DFT results

In$_{3}$GaSe$_{4}$ (space group R3m), under uniaxial strain of -0.8% in the [11$\bar{2}$0] direction by MACE-MPA-0+D3(BJ) (machine-learned potential) → frequency of the lowest Γ-point optical mode (negative values denote imaginary frequencies) 17.70 1/cm
HfZr3Zn2 (space group P4mm), on the lattice of HfZr3Cu2 by DFT (r2SCAN) → frequency of the lowest Γ-point optical mode (negative values denote imaginary frequencies) 80.55 1/cm
TiPtS$_{4}$ (space group P$\bar{3}$m1), cell parameters taken from TiPtSe$_{4}$ by r²SCAN+D3(BJ) → frequency of the lowest Γ-point optical mode (negative values denote imaginary frequencies) 16.99 1/cm
MgZn$_{4}$SSe$_{4}$ (space group I$\bar{4}$m2), under uniaxial strain of +2% in the [001] direction by hybrid DFT (HSE06) → frequency of the lowest Γ-point optical mode (negative values denote imaginary frequencies) 49.50 1/cm
KRb₃Pd₂H₄ (space group Amm2), -2.4% uniaxial strain along [010], other dimensions held by hybrid DFT (HSE06) → frequency of the lowest Γ-point optical mode (negative values denote imaginary frequencies) 42.85 1/cm
hcp Ir (space group P63/mmc) by optB88-vdW → frequency of the lowest Γ-point optical mode (negative values denote imaginary frequencies) 106.5 1/cm
Hf3Nb5Ru4 (space group I4/mmm), -1% uniaxial strain along [001] by SevenNet-l3i5 (machine-learned potential) → frequency of the lowest Γ-point optical mode (negative values denote imaginary frequencies) -30.03 1/cm
GaAl5N3As3 (space group P3m1) by PET-OMAD-S (machine-learned potential) → frequency of the lowest Γ-point optical mode (negative values denote imaginary frequencies) 38.49 1/cm
Hf2MoAg (space group P4/mmm) by hybrid DFT (HSE06) → frequency of the lowest Γ-point optical mode (negative values denote imaginary frequencies) 67.74 1/cm
MgYIr$_{4}$ (space group F$\bar{4}$3m) by DFT-PBEsol → frequency of the lowest Γ-point optical mode (negative values denote imaginary frequencies) 41.79 1/cm
Pb$_{2}$NbO$_{4}$ (space group I4/mmm) by MACE-MPA-0 (machine-learned potential) → frequency of the lowest Γ-point optical mode (negative values denote imaginary frequencies) -111.0 1/cm
Ta$_{2}$Co (space group I4/mcm), (001) biaxial strain, ε = -1% by PET-OMAD-S (machine-learned potential) → frequency of the lowest Γ-point optical mode (negative values denote imaginary frequencies) 99.71 1/cm
Zr$_{6}$ScGa$_{2}$O$_{3}$ (space group C2/m) by MACE-MPA-0 (machine-learned potential) → frequency of the lowest Γ-point optical mode (negative values denote imaginary frequencies) 76.72 1/cm
CaAgSb (space group F$\bar{4}$3m) by DFT (r2SCAN) → frequency of the lowest Γ-point optical mode (negative values denote imaginary frequencies) 116.8 1/cm
Ag2Ge4Sb5As (space group Cm) by DFT-PBEsol → frequency of the lowest Γ-point optical mode (negative values denote imaginary frequencies) 33.37 1/cm
Hf$_{2}$TaSe$_{2}$Te$_{4}$ (space group P3m1) by r²SCAN+rVV10 → frequency of the lowest Γ-point optical mode (negative values denote imaginary frequencies) 18.15 1/cm